DFT results

compound	space group	system	functional	remark	result
Au (gold)	-	Al at a substitutional site (Al_{Au})	RPBE	the same calculation in PBEsol missed its lab check	isotropic principal value of the elastic dipole (positive if it expands the crystal) -2.5 eV
zinc-blende SiGe	-	Si-site Ga (Ga_{Si}), ordered alloy, lowest-energy configuration for each charge state	HSE06 hybrid DFT	not checked against measurements	isotropic principal value of the elastic dipole (positive if it expands the crystal) (charge -1, Fermi level at the valence band top) 1.9 eV
fluorite-type CoSi2	Fm-3m	Sb on Co's site	r2SCAN meta-GGA	not checked against measurements	isotropic principal value of the elastic dipole (positive if it expands the crystal) 25.5 eV
rock-salt TiC	Fm-3m	Mn on Ti's site	RPBE	not checked against measurements	isotropic principal value of the elastic dipole (positive if it expands the crystal) -4.5 eV